First-principles data

freestanding (-111)-oriented monoclinic HfO2 (P21/c) thin film with a thickness of 6 cation layers, bare, doped with 1 Si for Hf per 44 Å² cell, dopants in the second cation layer by r2SCAN+rVV10 (remark: this method missed its lab check) -> energy change on moving Si from the middle of the film to this site (negative if favorable) -0.103 eV per Si